Calculated properties

| Crystal | Space group | System | Functional | Remark | Result |
|---|---|---|---|---|---|
| TiGa<sub>3</sub>O<sub>6</sub> | R3, no. 146 | - | DFT-HSE06 | - | maximum local spin moment 0.880 μB |
| Mg<sub>3</sub>RhPt<sub>2</sub> | P-3m1, no. 164 | neutral Rh vacancy (VRh), 48-atom host supercell, chemical potentials taken from the elemental phases | rev-vdW-DF2 | doubtful: it includes the strain energy of another functional's geometry | formation energy E<sub>f</sub> 0.43 eV |
| ordered GaP<sub>0.25</sub>Sb<sub>0.75</sub> | R3m, no. 160 | - | SG4 | - | electronic density of states near the Fermi level (within about 0.4 eV) 0.059 states/eV per atom |
| In4ClI3 | Cmmm | neutral In vacancy (next to 2 Cl and 4 I), 32-atom cell, from the pure elements | PET-OMat-S (machine-learned potential) | doubtful: the cell's symmetry or starting geometry may have kept it from a lower structure | formation energy E<sub>f</sub> 0.26 eV |
| BaH<sub>2</sub>Cu<sub>3</sub>V<sub>2</sub>O<sub>10</sub> | C2/m, no. 12 | neutral vanadium on the Cu site (2-fold site), 36-atom supercell | DFT-r2SCAN | not the ground state | average displacement of first-nearest-neighbor atoms away from the defect site 0.059 Å; maximum displacement of a host atom from its unrelaxed position 0.372 Å |
| SrPt<sub>2</sub>Cd<sub>4</sub> | P4<sub>2</sub>/mnm, no. 136 | - | OFR2 | - | electronic density of states near the Fermi level (within about 0.4 eV) 0.369 states/eV per atom |
| TaNb<sub>3</sub>Mo | P-1, no. 2 | (010) surface, thickness t = 10.3 Å | DFT-HSE06 | - | electronic density of states near the Fermi level (within about 0.2 eV) 0.805 states/eV per atom |
| AuPSe<sub>4</sub> | P-1, no. 2 | substitutional Bi impurity at the Se site (BiSe) (site 3 of 4), 1 of 24 replaced | r2SCAN+D3(BJ) | - | substitutional energy 0.85 eV |